{"compound": "monoclinic lanthanum cobalt palladium oxide (La2CoPdO6)", "space_group": "P21/c", "method": "r2SCAN+U", "electron mass (at 6° from c) [m_e]": 2.5, "electron mass (along b) [m_e]": 2.8, "electron mass (at 6° from the normal to the bc plane) [m_e]": 3.4}
{"compound": "monoclinic C16H9NO6", "space_group": "Pc", "method": "r2SCAN+rVV10", "electron mass (at 4° from [101]) [m_e]": 3.5, "electron mass (at 22° from a) [m_e]": 5.7, "electron mass (along b) [m_e]": 16}
{"compound": "tetragonal mercury beryllium oxide (HgBeO2)", "space_group": "I-42d", "method": "r2SCAN meta-GGA", "electron mass (in the ab plane) [m_e]": 0.29, "electron mass (along c) [m_e]": 0.32}
{"compound": "trigonal rubidium strontium uranium bromide (RbSrUBr6)", "space_group": "P-31c", "method": "r2SCAN+U", "electron mass (in the ab plane) [m_e]": 12}
{"compound": "triclinic thallium lead manganese chloride (TlPbMnCl6)", "space_group": "P1", "method": "r2SCAN+U+rVV10", "electron mass (at 5° from b) [m_e]": 1.2, "electron mass (at 20° from a) [m_e]": 9.9, "electron mass (at 19° from the normal to the ab plane) [m_e]": 19}
{"compound": "tetragonal potassium silver carbide (KAgC2)", "space_group": "P4/mmm", "method": "r2SCAN meta-GGA", "electron mass (in the ab plane) [m_e]": 0.78, "electron mass (along c) [m_e]": 0.36}
{"compound": "Ag2WSe4", "space_group": "I-42m", "method": "r2SCAN+rVV10", "electron mass (in the ab plane) [m_e]": 2.7, "electron mass (along c) [m_e]": 0.86}
{"compound": "monoclinic VZrSi2O7", "space_group": "C2", "method": "r2SCAN+U", "electron mass (at 12° from c) [m_e]": 2.3, "electron mass (at 12° from the normal to the bc plane) [m_e]": 3.9, "electron mass (along b) [m_e]": 6.0}
{"compound": "monoclinic Al2Ag2TeS3", "space_group": "C2", "method": "r2SCAN meta-GGA", "electron mass (at 30° from the normal to the bc plane) [m_e]": 0.22, "electron mass (at 30° from c) [m_e]": 0.25, "electron mass (along b) [m_e]": 0.26}
{"compound": "Na2BaHfF8", "space_group": "P2/m", "method": "r2SCAN meta-GGA", "electron mass (at 3° from c) [m_e]": 0.65, "electron mass (along b) [m_e]": 0.71, "electron mass (at 3° from the normal to the bc plane) [m_e]": 0.89}
{"compound": "triclinic C12H12N2O5S", "space_group": "P-1", "method": "r2SCAN+rVV10", "electron mass (at 15° from [011]) [m_e]": 2.6, "electron mass (at 15° from [01−1]) [m_e]": 12, "electron mass (at 2° from the normal to the bc plane) [m_e]": 34}
{"compound": "tetragonal rubidium titanium fluoride (RbTiF4)", "space_group": "P4/mbm", "method": "r2SCAN+U", "electron mass (in the ab plane) [m_e]": 13, "electron mass (along c) [m_e]": 23}
{"compound": "orthorhombic rubidium tungsten fluoride (Rb2WF7)", "space_group": "Pmn21", "method": "r2SCAN+U", "electron mass (along a) [m_e]": 46}
{"compound": "Cs3FeBr5", "space_group": "I4/mcm", "method": "r2SCAN+U+rVV10", "electron mass (along c) [m_e]": 9.6}
{"compound": "tetragonal MgLa2N2Cl2", "space_group": "I4/mmm", "method": "r2SCAN meta-GGA", "electron mass (in the ab plane) [m_e]": 2.2, "electron mass (along c) [m_e]": 0.30}
{"compound": "tetragonal cadmium iron iodide (CdFeI4)", "space_group": "I-4", "method": "r2SCAN+U+rVV10", "electron mass (in the ab plane) [m_e]": 15, "electron mass (along c) [m_e]": 10}